Ag₅Sn (C2/m) by mBEEF (remark: doubtful: it includes the strain energy of another functional's geometry) → ΔEf -0.02 eV atom⁻¹
CsNaTiO3 (Cmcm), Ga substituting for Ti, 1 in 8 by HSE06 → calculated largest energy gap near the Fermi level 3.372 eV, calculated energy gap between occupied and unoccupied states 1.657 eV, net spin magnetisation per cell 1 μB, max. atomic spin moment ms 0.817 μB